Computed values

Sc5LaO9 (Cm, no. 8) / DFT (PBEsol) (remark: doubtful: the cell and its end members may not have kept one structure) / energy of mixing from Sc2O3 and La2O3 in the C2/m structure 49.30 meV/atom